| Formula | Space group | System | Method | Calculated band gap [eV] |
|---|---|---|---|---|
| PdPt2Ir | P4/mmm | on the lattice of CoPt2Pd | HSE06 hybrid DFT | 0.0 |